Calculated properties

Compound	Symmetry	Case	Method	Remark	Result
thermal ALD of RuSi on Ru/Si-terminated CsCl-type RuSi(110) from Ru(Me-amd)2(CO)2, then SiH4	-	doses: 10 Pa for 2 s then 100 Pa for 10 s, with 5 s purges, Me-amd: N,N'-dimethylacetamidinate	a mean-field microkinetic model on r²SCAN+rVV10//rev-vdW-DF2 (worse than guessing on published processes)	this model missed its lab check; growth from the precursor alone may be false; the model has no sink for the precursor's carbon, so any that stays limits growth; saturation is unsure, as dense layers rebuild the surface; no growth of RuSi, with solid Si3N4 favoured; that may be false, as this functional puts deposition too far uphill; not yet steady	net Ru growth per cycle at 300 °C 0.0055 atoms/nm²; net Si growth per cycle at 300 °C 0.0082 atoms/nm²
β2(2×4) GaAs (001) slab with an otherwise bare surface	-	reaction PH3(g) + Cl* → PH2* + HCl(g) (exchange with a surface group; the molecule's H atom bonds to the surface group's Cl atom, and the rest of the molecule stays on the surface) at a surface Ga atom at the trench's edge, neighbouring As site occupied by H, cell area 2.55 nm²	transition-state theory on r²SCAN+rVV10	not checked against measurements; a higher saddle may lie on the way; the barrier may be largely the molecule's release from another site; the products lie above the transition state	log10 of the reaction rate per free site in s⁻¹ from the gas at 1 Torr and 400 °C -6.0; log10 of the reaction rate per free site in s⁻¹ from the gas at 1 Torr and 550 °C -4.4; log10 of the reaction rate per free site in s⁻¹ from the gas at 1 Torr and 700 °C -3.3; common logarithm of the rate constant in s⁻¹ for the adsorbed reactant to cross the barrier at 400 °C -2.0; common logarithm of the rate constant in s⁻¹ for the adsorbed reactant to cross the barrier at 550 °C 0.7; common logarithm of the rate constant in s⁻¹ for the adsorbed reactant to cross the barrier at 700 °C 2.6
amorphous Sc₂O₃ network	-	one H2 molecule, at one cell's bottleneck, in a ring of 3 Sc and 3 O atoms, centred 1.8 Å from the nearest atom of the undisturbed glass, closest contact H to Sc 1.94 Å	rev-vdW-DF2 on r²SCAN+rVV10 geometries	not checked against measurements; a learned potential made the glass; for the intact gas, which may also react with the glass	permeation barrier (highest point on the lowest-barrier path through the glass, relative to the free gas) 1.95 eV; energy barrier for diffusion along the easiest path through the glass (highest point minus lowest-energy site) 1.78 eV
gas-phase dissociative electron attachment e⁻ + V(NMe2)2 → V(NMe2)⁻ + NMe2	-	-	CCSD(T)//ωB97X-D3(BJ)	not checked against measurements	thermochemical threshold at 0 K 2.77 eV
β-Si3N4(0001) with 6.0 Si-H and 6.0 NH per nm²	-	surface Si atom (bonded to 3 N, and to O of the adsorbate; 0.1 Å below the adsorbate-free surface's top heavy atom) beside reacted O3 (split into OH (with H from the slab, on Si), O (on Si) and O (on N)), θ = 0.67 nm⁻²	r²SCAN+rVV10	other products may be lower	shortest Si–N bond length 1.71 angstrom; longest Si–N bond length 1.80 angstrom; substrate–adsorbate bond distance d(Si–O) 1.62 angstrom
an extra O atom in amorphous Ni50Zr50	-	mean over cells, no tunneling	PBEsol + harmonic transition-state theory on rescaled r²SCAN geometries and vibrations	not checked against measurements; a site's energy may be too low, if the glass itself settled; a most stable site has a host atom moved to another place, and a lower one may have been missed; for H in metallic glasses such barriers are mostly above the measured ones; a learned potential made the glass; may be off by several orders of magnitude	common logarithm of the diffusion coefficient D (m² s⁻¹) at 25 °C -35.1; common logarithm of the diffusion coefficient D (m² s⁻¹) at 100 °C -29.4; common logarithm of the diffusion coefficient D (m² s⁻¹) at 400 °C -19.2
HfO2	Pca21	Sr on Hf's site next to a vacancy of O, in its lowest form at each charge	HSE06	not checked against measurements	(2−/−) level relative to the valence band maximum 4.91 eV; pressure coefficient of ε(-1/-2) − EV 10 meV/GPa; d(EC − ET)/dp, -1/-2 level -1 meV/GPa
NH₂NH* → NH₂* + NH* on Rh(100)	-	-	harmonic transition-state theory on rev-vdW-DF2	this method missed its lab check on barriers	log₁₀ of the forward rate constant kf (s⁻¹) at 200 °C 8.7; log₁₀ of the forward rate constant kf (s⁻¹) at 300 °C 9.6; log₁₀ of the forward rate constant kf (s⁻¹) at 400 °C 10.2; log10 of the reverse rate constant in s⁻¹ at 300 °C, per site at unit coverages -5.7
unsupported 6-cation-layer ZrO₂ (101) slab cleaved from the tetragonal P42/nmc phase	-	indexed with a 3.6 × 3.6 × 5.2 Å unit cell, 1×2 lateral cell, unpassivated faces, 2 La at Zr sites plus 1 vacant O site per 91 Å² cell, dopants in the next-to-outermost cation layer	r²SCAN on r²SCAN+rVV10 geometries	not checked against measurements	dopant solution energy (source: hexagonal La₂O₃, sink: monoclinic ZrO₂) -0.395 eV per La; doping-induced shift of the dopant-side vacuum level relative to the far-side vacuum level -0.85 eV
Hf₀.₅Zr₀.₅O₂:S in the polar Pca21 orthorhombic phase, 1.56% anion-site substitution	-	fully relaxed, one Hf₁₆Zr₁₆O₆₃S SQS, uniform shift-across (SA) switching path through Pbcm, O passing through the cation planes	HSE06 on r²SCAN+rVV10 geometries	-	calculated bandgap (at the transition state) 4.77 eV
gas-phase oxidative addition Ru(acac)2(CO) + CH3CH2I → Ru(C2H5)(acac)2I(CO)	-	acac: acetylacetonate	transition-state theory with Eckart tunneling on PBE0-D3(BJ)//ωB97X-D3(BJ)	the same calculation in ωB97M-V missed its lab check on rates; part of the path wasn't followed, so the barrier may be higher; may be far slower at low pressure; backside and radical paths weren't searched	log10 k at 100 °C (high-pressure limit, k in cm³ molecule⁻¹ s⁻¹) -28.5; log10 k at 200 °C (high-pressure limit, k in cm³ molecule⁻¹ s⁻¹) -25.7; log10 k at 300 °C (high-pressure limit, k in cm³ molecule⁻¹ s⁻¹) -23.9; log10 k at 400 °C (high-pressure limit, k in cm³ molecule⁻¹ s⁻¹) -22.6
hydroxylated anatase TiO₂(001) (4.7 terminal OH nm⁻²)	-	reaction O-TiF3* + H2O → O-TiF2(OH)* + HF (co-reactant's ligand exchange; following O-H* + TiF4 → O-TiF3* + HF; the grafted Ti is bonded to one O and one OH of the surface), 1.28 nm² slab cell	transition-state theory on ωB97M-V//r²SCAN+rVV10	r2SCAN+rVV10 missed its lab check on barriers; the products lie above the transition state	common logarithm of the rate constant in s⁻¹ for the adsorbed reactant to cross the barrier at 300 °C 5.0; common logarithm of the rate constant in s⁻¹ for the adsorbed reactant to cross the barrier at 400 °C 6.0
V_Ga close to the interface of Al₂O₃ on the Ga-terminated (001) face of GaAs	-	0.1 Å into the GaAs from interface 1, the upper cation-terminated (001) face of GaAs against Al₂O₃, site bonded to 2 As + 3 O	TASK	one site in one model; one charge is only metastable; includes a wider rearrangement of the stack; the defect moves or rebonds away from this site; not converged with the cell's size; the same calculation in HSE06 missed its lab check	E(+1/0) − EV, with EV of GaAs -0.34 eV; E(+1/-1) − EV, with EV of GaAs -0.15 eV
reaction Ge(OH)₃-OH + H2O (Ge–O cleavage, aq)	-	associative pathway in pure water, 3 extra explicit H2O	r²SCAN-D4/SMD//B3LYP-D4	this method missed its lab check; in ωB97M-V/SMD it lies below a neighboring minimum, so is no barrier from that side	Gibbs energy ΔG at 25 °C of transition state 2 (2 hydrogen transfers) referenced to infinitely separated reactants 39.3 kJ/mol; Gibbs free energy of TS3 (2 H transfers) relative to the separated reactants at 25 °C 39.9 kJ/mol; Gibbs free energy change at 25 °C on going from the separated reactants to transition state 4 (breaking of the Ge-O bond) 28.6 kJ/mol
the gas-phase dissociative electron attachment e⁻ + GeCl3(O2CH) → GeCl3 + O2CH⁻	-	-	CCSD(T)//ωB97X-D3(BJ)	not checked against measurements	thermochemical threshold at 0 K 0.48 eV
bare (001) surface of C54-TiSi₂	-	C atom (bonded to O and Co, and to 2 Si and Ti of the surface; one of 4 alike) of intact adsorbed dicobalt hexacarbonyl tert-butylacetylene, θ = 0.64 nm⁻²	r²SCAN on r²SCAN+rVV10 geometries	the thin slab distorts; the surface is metastable, as it has a lower form; partly dissociated, with a bond stretched by over 18%	ground-state Bader charge of C -0.51 e; Bader charge of C with the core hole (hole charge included) -0.97 e; adsorbate's uptake of Bader electrons in response to core ionisation (overstates the charge transfer) 0.97; difference between the highest and lowest initial-state C 1s shifts of like atoms 0.30 eV
zinc-blende AlAs	F-43m	vacancy of As, net spin 0 μB at charge +1 and 1 μB at charge 0	r2SCAN	one charge is never the lowest (negative U); such energies were too low in their lab check	classical (Franck-Condon) emission energy for radiative electron capture at charge +1 0.20 eV; vertical electron photoionization energy of the defect in charge state 0 1.22 eV; classical (Franck-Condon) emission energy for radiative hole capture at charge 0 0.59 eV; vertical hole photoionization energy of the defect in charge state +1 1.61 eV
amorphous ternary oxide containing indium and zinc in a mole ratio of 1 to 5	-	Zn atom (bonded to 4 O; 3.90 Å from the defect) at an O vacancy (charge 0; the missing O was bonded to 4 Zn; nearest metals Zn at 1.7 Å, Zn at 1.8 Å, Zn at 1.9 Å, Zn at 2.1 Å and Zn at 3.2 Å)	HSE06 on r²SCAN geometries	such values missed their lab check; a learned potential made the glass; it may ionize in a larger cell; the sign means little, as η is near 1	⁶⁷Zn NQCC (C_Q) 11.9 MHz
reactant complex of the gas-phase ligand exchange Al(CH3CH(CH3)O)(CH3)2 + SiCl(CH3)3 → Al(CH3)2Cl + Si(CH3)3(OCH(CH3)2)	-	spin singlet	ωB97X-D3(BJ)	-	distance between the Al and O atoms whose bond is broken in the reaction 1.73 angstrom; Mayer bond order for the aluminum–oxygen bond that undergoes cleavage in the reaction 1.01; distance between the Si and Cl atoms whose bond is broken in the reaction 2.13 angstrom; Mayer bond order for the silicon–chlorine bond that undergoes cleavage in the reaction 0.89; r(Al–Cl) for the bond made in the reaction 2.57 angstrom; MBO of the Al–Cl bond that forms in the reaction 0.32
reaction Cu(Cp)* + H* → Cu* + CpH* on Al/Cu-terminated θ-CuAl2(101)	-	-	r²SCAN+rVV10//rev-vdW-DF2	this method puts whole depositions too far uphill	reaction energy E_rxn, non-interacting separate adsorbates 0.62 eV
silicon (Si)	-	(Sb_{Si} + Au_{Si}) complex, charge -1, spin 1/2, about Cs symmetry, nucleus: Si with 3 Si at 2.32 to 2.33 Å and 1 Au at 2.35 Å, 2.35 Å from the atom with the most spin	r²SCAN on HSE06 geometries	rough, as it's sensitive to the k-mesh; the isotropic part lacks core polarization	isotropic HFCC of ²⁹Si 20.6 MHz; anisotropic part b of the silicon-29 hyperfine interaction (where A∥ = a + 2b) 0.71 MHz
gaseous ScCl3(OH2)	-	name: aquatrichloroscandium	G0W0@ωB97X-D3(BJ)//ωB97X-D3(BJ)	not checked against measurements	binding energy of occupied level 1 counted down from the HOMO, degenerate levels counted once 11.3 eV; binding energy of occupied level 2 counted down from the HOMO, degenerate levels counted once 11.7 eV; binding energy of occupied level 3 counted down from the HOMO, degenerate levels counted once 11.9 eV; binding energy of occupied level 4 counted down from the HOMO, degenerate levels counted once 12.3 eV; binding energy of occupied level 5 counted down from the HOMO, degenerate levels counted once 12.9 eV; binding energy of occupied level 6 counted down from the HOMO, degenerate levels counted once 15.8 eV
amorphous ternary oxide containing gallium and zinc in a mole ratio of 1 to 2	-	O atom (bonded to 2 Ga and 1 Zn; 3.85 Å from the defect) at an O vacancy with one H 2.6 Å away (charge -1; as H on metal; the missing O was bonded to 4 Zn; the metals nearest to the vacant site are Zn at 1.5 Å, Zn at 1.6 Å, Zn at 1.8 Å, Zn at 2.1 Å and Zn at 3.5 Å)	HSE06 on r²SCAN geometries	such values missed their lab check; a learned potential made the glass; metals trap two of the electrons, and in HSE06 such forms are almost never as stable as charge +1	C_Q(¹⁷O) 5.40 MHz
GeH₄/H:4H-SiC(0001), with each top-layer Si bonded to a single H	-	adsorbed as the whole molecule, 1.02 per square nanometre	r²SCAN+rVV10	-	energy cost of deforming the surface to its adsorbed geometry 0.00 eV; E(adsorbate in adsorbed geometry) − E(relaxed free adsorbate) 0.00 eV; adsorbate-surface interaction energy relative to the deformed fragments -0.13 eV; dispersion component of the adsorption energy from the nonlocal correlation functional -0.11 eV; ΔZPE of adsorption 0.02 eV; highest harmonic vibrational frequency of the adsorbate 2170 cm⁻¹
atomic nitrogen on hydrogen-terminated germanium (111) with one hydrogen per top-layer germanium atom	-	θ = 0.80 nm⁻²	r²SCAN+rVV10	at best metastable, as a reacted form is lower in r2SCAN+rVV10; a bond of the surface opens	net QTAIM charge of the adsorbate -1.19 e; shift in the local vacuum level above the surface upon adsorption 0.19 eV; absolute value of the Hirshfeld magnetic moment on the adsorbate 0.61 μB
bare W(110)	-	band of the symmetric W-O stretch of O bonded to Mo and three W (one mode per cell) at the reacting site after the step MoO2Cl* → MoO2* + Cl* (earlier: MoO2Cl2 dissociates at its bond to Cl), 1.1 nm² cell	PBEsol	such values missed their lab check in r2SCAN+rVV10; other bonds also changed, which the equation doesn't show; the product may have lower forms	harmonic vibrational frequency 478 cm⁻¹
the reaction Si(CH3)3(OC(CH3)(CHC(CH3)(O)))* → Si(CH3)2(OC(CH3)(CHC(CH3)(O)))* + CH3* on Ni(111)	-	-	rev-vdW-DF2	-	breaking Si-C bond distance at the TS 2.05 angstrom; transition-state imaginary-mode wavenumber with immobile slab atoms, sign dropped 141 cm⁻¹; net Bader charge of the adsorbate at the transition state -0.58 e; ZPVE correction to the forward barrier height -0.05 eV
amorphous phase of In-Ga-Zn-O with 2:3:1 cation stoichiometry	-	In atom (bonded to 6 O; to 5 O without the defect; 2.84 Å from the defect) at an O vacancy (charge +2; the missing O was bonded to 4 In; nearest metals In at 2.2 Å, In at 2.4 Å, In at 2.6 Å, Ga at 2.7 Å and In at 2.8 Å)	r2SCAN	not checked against measurements; a learned potential made the glass; without the cell's charged background, about 0.2 eV higher per unit of positive charge; with the core hole its sign may differ	initial-state chemical shift of the In 1s binding energy from its mean in the defect-free film 0.66 eV; initial-state In 1s core-level binding energy shift relative to the same atom in the defect-free structure 0.27 eV
clean Mo(110)	-	band of the Ga-C stretch of CH3 bonded to Ga and Mo (one mode per cell) at the reacting site after the step GaMe3 → GaMe2* + Me*, lateral cell size 1.1 nm²	rev-vdW-DF2	the product may have lower forms	mean internuclear distance r of the bonds taking part in the stretch 2.071 angstrom
the fourth transition state in the aqueous cleavage of the Si-O bond of SiF3-OSiH3 (a cluster model of SiO2) by water	-	2 further explicit waters, in pure water, associative path; at this point: Si-O breaks	B3LYP-D4/C-PCM	-	Si–O(leaving group) distance 2.248 angstrom; absolute value of the imaginary frequency 92 cm⁻¹
Sn substituted at the Zr position in non-crystalline Cu₅₀Zr₅₀	-	mean value over the sites sampled	r2SCAN	not checked against measurements; a learned potential made the glass; only 1 site gave a value	substitution energy relative to bulk Sn and bulk Zr -0.59 eV
O₂ on wurtzite ZnO(0001) fluorinated with 5.6 nm⁻² bridging F	-	adsorbed as the whole molecule, 0.92 per square nanometre	rev-vdW-DF2//r²SCAN+rVV10	not checked against measurements; the slab has an unscreened polarization field	electronic adsorption energy ΔE_ads, exothermic negative -0.16 eV